DFT results

Crystal; Case; Functional; q_Bader(In) for one atom 2.9 Å from the defect center [e]; q_Bader(O) for one atom 3.0 Å from the defect center [e]; q_Bader(In) for one atom 3.2 Å from the defect center [e]; q_Bader(O) at 3.5 Å from the defect centre (mean of 2 atoms, lower-valued of 2 distinct sets there) [e]; Bader charge on a single O atom at 3.5 Å from the defect centre, the higher of 2 distinct values there [e]; q_Bader(In) for one atom 4.0 Å from the defect center [e]
bixbyite indium sesquioxide; magnesium-tungsten pair (Mg_In–W_In), charge state +2, on the In site with 6 O neighbors at 2.18 Å and the In site with 6 O neighbors at 2.13–2.23 Å; r²SCAN; 1.93; -1.21; 1.93; -1.33; -1.21; 1.94